Simulation summary

| Compound | Case | Theory | Remark | ¹¹⁵In nuclear quadrupole coupling constant (C_Q) [MHz] | Asymmetry η$_Q$ of the quadrupole coupling tensor |
|---|---|---|---|---|---|
| low-density a-InGaZnO$_4$ model with ρ = 5.53 g·cm⁻³ | In atom (with a share of the trapped electrons; neighbours O at 2.11, 2.14, 2.21, 2.24 and 2.34 Å; nearest metal In at 3.03 Å; 4.46 Å from the defect) at interstitial H (charge -1; as a hydroxyl; nearest metals Ga at 2.4 Å, In at 2.8 Å, In at 2.8 Å, Ga at 2.9 Å and Zn at 2.9 Å) | HSE06 on r2SCAN geometries | such values missed their lab check, which had only other elements; a learned potential made the glass; it may ionize in a larger cell; metals trap two of the electrons, and in HSE06 such forms are almost never as stable as charge +1; includes a lasting rearrangement of the glass | 155 | 0.34 |